Crystal  Symmetry  System  Functional  Result  experimental value
Au contact to InP(110) with 2 monolayers of interfacial MgS  -  -  Ours   (r²SCAN)  n-type Schottky barrier height 1.05 eV  -
Y2O2Se  P-3m1, trigonal  -  r2SCAN meta-GGA  incompressibility 118 GPa  -
Dy  Im-3m  no spin  r2SCAN meta-GGA  volumetric mass density 8.45 g/cc; density of states at the Fermi level 2.195 per eV per atom  Dy (β bcc, Im-3m): density = 8.23 g/cm³ (1654 K)
PuMgNi  Cmcm, orthorhombic  -  r2SCAN meta-GGA  atomic volume 21 Å³/atom  -
BaRh2Sb2  I4/mmm, tetragonal  -  r²SCAN+rVV10  magnetic moment per atom 0.0 Bohr magnetons per atom  -
antiperovskite Sc3InN  -  -  r²SCAN+rVV10  volumetric mass density 4.99 g/cc; E_hull (compound itself excluded from the hull) -115 meV per atom; cohesive energy 5.33 eV per atom; density of states at the Fermi level 0.47 per eV per atom  -
NiCuZn  C2/m, monoclinic  -  r2SCAN meta-GGA  E_hull (compound itself excluded from the hull) 49 meV per atom  -
CdTh(AsO4)2  I-4m2, tetragonal  (100)-oriented surface  HSE06, with the vacuum from r²SCAN+rVV10  ionisation energy calculated with HSE06 8.88 eV; electron affinity χ calculated with HSE06 3.75 eV  -